Simulation summary

MACE-MPA-0 (machine-learned potential) run on YInGa₂O₆ in R3 finished: frequency of the lowest Γ-point optical mode (negative values denote imaginary frequencies) = 125.2 cm^-1
GGA-PBE run on In₃GaAl₂N₆ in Cm finished: directional harmonic mean hole mass ⟨1/m_h*⟩⁻¹ = 0.338 m_0
r2SCAN+D3(BJ) run on BiSb3SeTe5 in Cm, -2% biaxial strain in the (001) plane finished: calculated band gap E_g = 0.40 eV
GLLB-SC run on vacancy-ordered double perovskite K₂PtBr₆ in Fm-3m (remark: doubtful) finished: directional harmonic mean hole mass ⟨1/m_h*⟩⁻¹ = 1.368 m_0
r2SCAN+rVV10 run on Heusler LiAg2Sn in Fm-3m finished: DOS near E_F (about ±0.2 eV) = 0.224 states/eV per atom, ⟨v_F⟩ = 12.53 10⁵ m/s
DFT-LDA run on PtGe₂ in Cmce (remark: doubtful: it includes the strain energy of another functional's geometry) finished: E_f = -0.33 eV atom⁻¹
vdW-DF run on Pt₂Pd₃RuSi₃ in Pm, uniaxial strain ε = -1.5% along [100] finished: DOS near E_F (about ±0.2 eV) = 0.397 states/eV per atom
PET-OMat-S+D3(BJ) (machine-learned potential) run on beta-InSe in P63/mmc finished: frequency of the lowest Γ-point optical mode (negative values denote imaginary frequencies) = 17.53 cm^-1
GGA-PBEsol run on Mg2AgCd in Fm-3m, at 2 GPa finished: calculated band gap E_g = 0.00 eV
GGA-PBEsol run on MnVP₂ in P-3m1 finished: DOS near E_F (about ±0.2 eV) = 0.737 states/eV per atom, ⟨v_F⟩ = 2.402 10⁵ m/s, spin polarization near the Fermi level = -3.53 %, largest single-site spin moment (m_max) = 1.788 Bohr magnetons
DFT-LDA run on MgSnO2 in P4mm (remark: doubtful: it includes the strain energy of another functional's geometry) finished: E_f = -1.99 eV atom⁻¹
r2SCAN+D3(BJ) run on Mo₂SSe₂Te in Pm, uniaxial strain ε = -3% along [010] finished: distance from S to its farthest first-shell neighbor = 2.438 angstrom, strain averaged over the two transverse directions = 0.589 %
HSE06@PBE run on SiCO₄ in Cmmm, under 20 GPa finished: calculated band gap E_g = 4.17 eV
PET-OMAD-S (machine-learned potential) run on Sc3YAl2N6 in Cm finished: cell volume per atom = 12.7 Å^3/atom
DFT-LDA run on rutile SnO₂ in P4₂/mnm, +1.5% equibiaxial strain in (110) (remark: without LO-TO splitting) finished: highest optical phonon frequency at Γ = 723 cm^-1 [lab value: unstrained SnO2 (rutile, P42/mnm): highest zone-centre phonon = 782 cm⁻¹ (single crystal, B2g, Raman active)]
PET-OMat-S (machine-learned potential) run on TaSiCSn in Pmm2, under 5 GPa finished: cell volume per atom = 16.4 Å^3/atom